Calculated properties

DD-PBE0 on HSE06 geometries run on corundum (Al2O3), pair made of Cl replacing O and Ge replacing Al, charge -1, spin 1/2, about C1 symmetry, nucleus: O with 4 Al at 1.86 to 1.99 Å, 2.81 Å from the atom with the most spin finished: ¹⁷O Fermi contact term = -54.7 MHz, anisotropic part b of the ¹⁷O hyperfine interaction (A∥ = a_iso + 2b) = -5.42 MHz, nuclear quadrupole coupling constant of ¹⁷O = 2.32 MHz, spin density integrated over the atom's Voronoi cell = 0.049 electrons
DD-PBE0 on HSE06 geometries run on monoclinic HfO2, Os replacing Hf, charge 0, spin 1, about C1 symmetry, nucleus: O with 3 Hf at 2.07 to 2.13 Å, 2.71 Å from the atom with the most spin finished: ¹⁷O Fermi contact term = -12.6 MHz, anisotropic part b of the ¹⁷O hyperfine interaction (A∥ = a_iso + 2b) = -3.67 MHz, nuclear quadrupole coupling constant of ¹⁷O = 1.48 MHz, spin density integrated over the atom's Voronoi cell = 0.049 electrons